1. GaCd₂LiS₄ in I4̄2m, biaxially strained by -3% in the (001) plane: r²SCAN (remark: without LO-TO splitting) maximum zone-center phonon frequency (no LO-TO splitting) 369 cm-1
2. Zn₅MgS₆ in Pmm2: PET-OMAD-S+D3(BJ) (machine-learned potential) (remark: without LO-TO splitting) maximum zone-center phonon frequency (no LO-TO splitting) 387 cm-1
3. Lu2ScBiO6 in R3: MACE-MPA-0+D3(BJ) (machine-learned potential) (remark: without LO-TO splitting) maximum zone-center phonon frequency (no LO-TO splitting) 600 cm-1
4. Sc₂S in P3̄m1: HSE (remark: without LO-TO splitting) maximum zone-center phonon frequency (no LO-TO splitting) 337 cm-1